DFT results

r²SCAN gives Rh migration by the vacancy mechanism in RuSi (Pm-3m) (on Si's site, paired with a vacancy of Si) a QB(Rh, TS) from Bader charge analysis of -0.28 e, a local magnetic moment on Rh in the transition state of 0 μ_B, a saddle-point relaxation volume of -0.2 Å³, a shortest Rh–Si separation in the transition-state geometry of 2.52 angstrom and a shortest Rh–Ru separation in the transition-state geometry of 2.55 angstrom.
r²SCAN gives vacancy-assisted Rh migration in MoP (P-6m2, hexagonal) (substitutional on the Mo site, paired with V_Mo) a Bader charge of Rh in the lowest-energy configuration of -0.06 e, a local magnetic moment on Rh in the most stable configuration of 0 μ_B, a relaxation volume Ω_rel of the lowest-energy state of -2.9 Å³, a shortest Rh–P interatomic distance in the most stable configuration of 2.46 angstrom and a shortest Rh–Mo interatomic distance in the most stable configuration of 3.15 angstrom.